DFT results

We ran RPBE//rev-vdW-DF2 on an adlayer of AlF on the Al-terminated (101̄1) surface of Ni₂Al₃ (slab area 1.21 × 10⁻¹⁴ cm² per cell) (remark: not checked against measurements; lies above a mixture of thinner and denser layers in rev-vdW-DF2) and found that its integral adsorption energy per adsorbate at 2.5 nm⁻² (negative if bound) is -1.74 eV, its integral adsorption energy per adsorbate at 4.1 nm⁻² (negative if bound) is -1.61 eV and its integral adsorption energy per adsorbate at 6.6 nm⁻² (negative if bound) is -1.65 eV.